We ran r2SCAN with semicore states on the 24 Zn atoms in a-InGaZnO4 cooled at a rate of 3 × 10¹² K/s (pristine structure from quench run 2) (remark: such values missed their lab check; a learned potential made the glass) and found that its mean abs(C_Q) of Zn-67 over all sites is 21.3 MHz, its average absolute ⁶⁷Zn NQCC (C_Q) across the 20 sites bonded to 4 O atoms is 20.7 MHz and its average absolute ⁶⁷Zn NQCC (C_Q) across the 4 sites bonded to 5 O atoms is 24.6 MHz.